Computed values

- interstitial Si atom beneath the θ-CuAl₂(001) surface with Al termination, Si in its lowest-energy position at 2.15–5 Å depth, 1.4 atoms nm⁻²: r2SCAN+rVV10 on rescaled rev-vdW-DF2 geometries (remark: the same calculation in rev-vdW-DF2 missed its lab check on pure metals; metastable, as a structure with a displaced host atom lies lower) absorption energy (Si taken from solid Si, negative if exothermic) 2.15 eV, energy relative to Si on the surface 2.11 eV
- fluorine interstitial in the subsurface region of IrSi(011) (Si-terminated), cell convention b < a < c, F, 1.3 nm⁻², most stable site with depth d ≤ 2.15 Å: BEEF-vdW on rescaled rev-vdW-DF2 geometries (remark: the same calculation in rev-vdW-DF2 missed its lab check on pure metals; a host atom moved far off its site) absorption energy (F taken from gaseous HF minus ½ H2, negative if exothermic) 2.60 eV, energy relative to F on the surface 4.26 eV